First-principles data

Within r2SCAN, Al2TaTi3 (space group No. 164) is found to have a plasma frequency of 2.99 eV, a root mean square (RMS) electron velocity on the Fermi surface of 2.23 ×10⁵ m/s, a figure of merit ρ0λ of 13.3 ×10⁻¹⁶ Ω m², a plasma frequency along the direction where it is lowest of 2.53 eV, a Drude plasma energy (maximum over directions) of 3.73 eV and a best-axis ρλ of 9.04 ×10⁻¹⁶ Ω m².